Q: What does HSE06 give for a neutral hafnium vacancy defect (VHf) in ordered Hf0.5Zr0.5As0.5P0.5 (space group P-3m1) (32-atom supercell)?
A: The mean density of states in a window of roughly ±0.4 eV centred on E_F is 0.301 states/eV per atom.